Ge2SiAs3 [C2/m] / optB86b-vdW / density ρ 4.74 g cm⁻³ / ΔE vs. competing phases 5 meV atom⁻¹
monoclinic La12VSb3O28 [C2/m, monoclinic], spin-paired calculation / r²SCANh / density ρ 6.49 g cm⁻³